DFT results

compound  symmetry  method  remark  result
VSi₂/Ge(111)  -  r2SCAN with HSE06 band edges  -  electron barrier 0.578 eV; hole barrier 0.0743 eV
hexagonal ZrNi₃(101̄1)/cubic BAs(110) interface  -  r2SCAN+rVV10  -  shortest distance across 1.89 Å; interface dipole -0.295 eV
Imma Zn2SnO4(001) [spinel (100)] on Fm-3m KBr(110)  -  r2SCAN+rVV10  -  work of separation 0.520 J/m²; shortest distance across 2.54 Å; interface dipole 0.542 eV
fcc Pd(110)/pyrochlore La₂Zr₂O₇(110) interface  -  r2SCAN+rVV10  this method failed a lab check: work of separation  work of separation 1.17 J/m²
InAs0.9375Sb0.0625/In0.4375Al0.5625As0.9375Sb0.0625 on InAs(001)  -  HSE06 with spin–orbit coupling  -  electron barrier from the first layer into the second 0.656 eV; hole barrier from the first layer into the second 0.124 eV; theoretical first layer's gap 0.212 eV; theoretical second layer's gap 0.992 eV
orthorhombic YBO₃(100)/tetragonal MgH₂(110) interface  -  r2SCAN+rVV10  -  work of separation 1.32 J/m²; shortest distance across 2.01 Å; interface dipole -2.11 eV
C2/m Al2O3(100) on I-42d AgInSe2(101)  -  r2SCAN+rVV10  -  work of separation 0.275 J/m²; shortest distance across 2.31 Å; interface dipole -0.419 eV
tetragonal MoSi₂(110)/scheelite-type SrZnF₄(001) interface, coincidence cell 2  -  r2SCAN+rVV10  this method failed a lab check: work of separation  work of separation 0.753 J/m²
tetragonal CuAlSe₂(110) with a tetragonal YSi₂(001) overlayer  -  r2SCAN+rVV10 with HSE06 band edges  this method failed a lab check: a barrier's change between two metals on one substrate  electron barrier 1.38 eV; hole barrier 0.926 eV
α-MoGe₂(001)/hcp Er(0001) interface  -  r2SCAN+rVV10  -  work of separation 3.84 J/m²; shortest distance across 2.79 Å; contact potential 1.98 eV
cubic GaP(111)B grown on cubic GaAs(111)A, coincidence cell 3  -  r2SCAN+rVV10 with HSE06 band edges  -  valence offset (film less substrate) -0.534 eV; conduction offset (film less substrate) 0.373 eV
chalcopyrite MgGeAs₂(110)/cubic Si(111) interface  -  r2SCAN+rVV10  -  shortest distance across 2.33 Å
rhombohedral SnSb₂Te₄(0001)/orthorhombic KCuO₂(010) interface  -  r2SCAN+rVV10  -  work of separation 0.161 J/m²; shortest distance across 3.52 Å; interface dipole 1.09 eV
R-3m SmSI(0001) on I-42d CuGaS2(110)  -  r2SCAN+rVV10 with HSE06 band edges  4f levels left out  valence offset (film less substrate) -0.598 eV; conduction offset (film less substrate) 0.394 eV
rhombohedral InSe(0001) grown on orthorhombic Cs₂P₃(111)  -  r2SCAN+rVV10 with HSE06 band edges  -  valence offset (film less substrate) -1.25 eV; conduction offset (film less substrate) -1.52 eV
trigonal SrMg₂Sb₂(0001) with a hexagonal Mo₂GaC(0001) overlayer  -  r2SCAN+rVV10 with HSE06 band edges  this method failed a lab check: a barrier's change between two metals on one substrate  electron barrier 0.0477 eV; hole barrier 1.25 eV
Pmmn Cu3Al(100) on I4/mmm Ca4As2O(101)  -  r2SCAN+rVV10  this method failed a lab check: work of separation  work of separation 1.34 J/m²
P-4m2 Ga2AsP(100) [zincblende (110)] on P21/c Sr2B2O5(001), fit 2  -  r2SCAN+rVV10  -  work of separation 1.17 J/m²; shortest distance across 1.99 Å; interface dipole 3.18 eV
P-4m2 Si3Ge(110) [diamond structure (100)] on I-42m Cu2HgGeS4(001)  -  r2SCAN+rVV10  -  work of separation 1.57 J/m²; shortest distance across 2.15 Å; interface dipole 0.0117 eV
rhombohedral KHoS₂(101̄4)/monoclinic As₂Se₃(010) interface  -  r2SCAN+rVV10  -  work of separation 0.385 J/m²; shortest distance across 3.15 Å; interface dipole -0.433 eV
hexagonal Hf(0001)/hexagonal Sc₂O₂S(0001) interface  -  r2SCAN+rVV10  this method failed a lab check: work of separation  work of separation 1.79 J/m²
monolayer ZrSe₃ stacked on monolayer WTeS  -  r2SCAN+rVV10 with HSE06 band edges  -  electron barrier from the lower sheet into the upper -0.170 eV
tetragonal CuGaS₂(110)/cubic NbRuSb(110) interface  -  r2SCAN+rVV10  -  work of separation 1.55 J/m²; shortest distance across 2.44 Å; interface dipole 0.763 eV
β′-TaRu(111)/trigonal AgScSe₂(101̄0) interface  -  r2SCAN+rVV10  this method failed a lab check: work of separation  work of separation 2.55 J/m²
cubic SiGe(110)/cubic RbCl(110) interface  -  r2SCAN+rVV10  -  work of separation 0.280 J/m²; shortest distance across 2.20 Å; interface dipole 2.24 eV
body-centered tetragonal In(101)/hexagonal AlB₂(101̄1) interface, coincidence cell 4  -  r2SCAN+rVV10  -  work of separation 1.13 J/m²; shortest distance across 2.47 Å; contact potential -0.550 eV
1L-SnSe₂ contacted by Ca₂N  -  r2SCAN+rVV10  the sheet didn't stay whole  unrelaxed work of separation 2.37 J/m²; spacing 2.42 Å; work function of the contact 3.61 eV; change of vacuum level on adding the sheet 1.40 eV
rhombohedral KYS₂(101̄4) with a fcc Pb(110) overlayer  -  r2SCAN+rVV10 with HSE06 band edges  this method failed a lab check: a barrier's change between two metals on one substrate  electron barrier 1.08 eV; hole barrier 2.17 eV
monolayer SnS stacked on monolayer WSi₂N₄  -  r2SCAN+rVV10 with HSE06 band edges  this method failed a lab check: barrier for holes  hole barrier from the lower sheet into the upper -0.702 eV
P63/mmc Zr(0001) on R-3m Bi2Te2Se(0001), fit 2  -  r2SCAN+rVV10  -  shortest distance across 2.79 Å; interface dipole 0.0605 eV
Hf₃Rh₂C₂  P3̄m1, no. 164  r²SCAN  -  magnetic moment 0.0 μB per atom
monoclinic Ag₂SiS₃(001) with a hexagonal TiSe(101̄0) overlayer  -  r2SCAN+rVV10 with HSE06 band edges  this method failed a lab check: a barrier's change between two metals on one substrate  electron barrier 1.08 eV; hole barrier 1.43 eV